Computed values

RuO4 adsorbed on amorphous SiO2 with 2.1 OSiMe3 and 2.1 OH per nm², associative (non-dissociative) adsorption at 0.69 nm⁻² by r²SCAN+rVV10 (remark: distant slab atoms move, so it may depend on the cell's size; one small patch, and a learned potential made the glass; the surface is metastable, as it has a lower form; at best metastable, as a reacted form is lower in r2SCAN+rVV10) -> substrate deformation energy E_def,sub 0.04 eV, adsorbate contribution to the deformation energy 0.00 eV, adsorbate-surface interaction energy relative to the deformed fragments -0.62 eV, non-local van der Waals contribution to the adsorption energy -0.32 eV, change in zero-point energy upon adsorption 0.02 eV, top harmonic vibrational wavenumber of the adsorbate 981 cm⁻¹